Simulation summary

an isolated pair of neutral Cl and Tc atoms, lowest electronic state found, relative to the separate atoms by scalar-relativistic MP2 (remark: not checked against measurements) → interaction energy (1.3 Å apart) 26.26 eV, interaction energy (1.4 Å apart) 15.89 eV, interaction energy (1.5 Å apart) 9.141 eV, interaction energy (1.6 Å apart) 4.129 eV, interaction energy (1.8 Å apart) -1.063 eV
non-crystalline In–Ga–Zn oxide with [In]:[Ga]:[Zn] = 3:1:2, In atom (bonded to 4 O and 2 H; to 5 O without the defect; 2.05 Å from the defect) at an O vacancy holding two H (charge 0; as two H on metals; the missing O was bonded to 2 In and 1 Ga; nearest metals Ga at 1.8 Å, In at 2.1 Å, In at 2.4 Å, Ga at 3.4 Å and Zn at 3.5 Å) by HSE06 on r2SCAN geometries (remark: such values missed their lab check, which had only other elements; a learned potential made the glass) → quadrupole coupling C_Q of ¹¹⁵In 108 MHz
SiBr2Cl2 on the Mo/Si-terminated (110) surface of tetragonal MoSi2 by rev-vdW-DF2 (remark: this method missed its lab check on binding energies) → harmonic free energy of adsorption at 10 Pa (200 °C) -0.98 eV, harmonic free energy of adsorption at 10 Pa (300 °C) -0.72 eV, harmonic free energy of adsorption at 10 Pa (400 °C) -0.47 eV
α-Al2O3 in R-3c, Ba on Al's site, charge -1, Ba relaxed off the site, no free-carrier scattering, 1e20 defects/cm³ by r2SCAN + T-matrix and Boltzmann transport (remark: this method missed its lab check on dopants that give free carriers; the defect's scattering is probably a little low) → mean phonon-defect scattering rate from the force-constant change alone (2 THz) 0.89 ns⁻¹, mean phonon-defect scattering rate from the force-constant change alone (3 THz) 4.3 ns⁻¹, mean phonon-defect scattering rate from the force-constant change alone (4 THz) 14 ns⁻¹, mean phonon-defect scattering rate from the force-constant change alone (6 THz) 120 ns⁻¹, mean phonon-defect scattering rate from the force-constant change alone (8 THz) 210 ns⁻¹, mean phonon-defect scattering rate from the force-constant change alone (12 THz) 260 ns⁻¹
water-solvated GeH(GeH3)2-H, prior to attack on the bond marked by the dash by B3LYP-D4/C-PCM → Ge-H distance (bond to the leaving group) 1.546 Å
gaseous SnF4(PH3)⁺, doublet, in loosely held pieces, cation of: tetrafluoro(phosphine)tin by ωB97X-D3(BJ) → zero-point energy 0.934 eV
the gas-phase dissociation Ti(NH2)(NMe2)2⁺ → Ti(NH2)(NMe2) + NMe2⁺ by ωB97M-V//ωB97X-D3(BJ) (remark: not checked against measurements; a structure keeps a stray imaginary mode; a ground state's spin is unsure; the ion is taken intact, though it has a lower isomer) → dissociation energy at 0 K 6.41 eV
bare Rh(111) surface, O atom (bonded to Ru, and to 3 Rh of the surface) of intact adsorbed RuO4, coverage = 1.01/nm2 by PBEsol ΔSCF on r2SCAN+rVV10 geometries (remark: its lab check passed, but had no case like this; partly dissociated, with a bond stretched by over 18%; at best metastable, as a reacted form is lower) → core-level O 1s binding energy (from the Fermi level, calibrated to one measured line) 530.06 eV